With DFT-PBEsol, we obtain for orthorhombic La4CrWO12 (Amm2) an average nearest-neighbor distance around W (CN = 4) of 1.780 Å. With DFT-PBEsol, we obtain for monoclinic Hf2MoWO10 (Pm) an average nearest-neighbor distance around W (CN = 4) of 1.807 Å and an average nearest-neighbor distance around Mo (CN = 4) of 1.798 Å. Calculations on monoclinic CdMgW2O8 (P2) with DFT-PBE yield an average nearest-neighbor distance around W (CN = 4) of 1.862 Å.